a 5-atom Cu cluster on TiN(111), with a full layer of O in the places of the next N, and H on one O in three, lowest form found, unreacted with the surface | DFT-PBEsol (remark: the same calculation in r2SCAN+rVV10 missed its lab check; the intact adatom is only metastable; an idealized termination) | binding energy per atom against isolated adatoms (positive if bound) 1.26 eV | energy to detach one atom as an isolated adatom 1.98 eV
Ta5 cluster on Ir(111), lowest form found, unreacted with the surface | DFT-PBEsol (remark: the same calculation in r2SCAN+rVV10 missed its lab check) | binding energy per atom against isolated adatoms (positive if bound) -0.26 eV | energy per atom relative to the bulk metal 0.38 eV | binding energy per atom against free atoms (positive if bound) 8.55 eV | energy to split into adsorbed clusters of 3 and 2 atoms 0.30 eV